Calculated properties

formula & symmetry & theory & E$_{form}$ [eV atom⁻¹] \\
\hline
Cs$_2$TiBrI$_2$Cl$_3$ & Cm & PET-MAD-S 1.6+D3(BJ) (machine-learned potential) & -1.95 \\